Calculated properties

| Crystal | System | Functional | Mean nearest-neighbour (NN) spacing [Å] | Vertical distance between the film's topmost and bottommost nuclei [Å] | Smallest interatomic separation [Å] |
|---|---|---|---|---|---|
| chalcopyrite zinc tin phosphide(110) | 7.9 Å thick | DFT-PBEsol | 2.376 | 6.454 | 2.310 |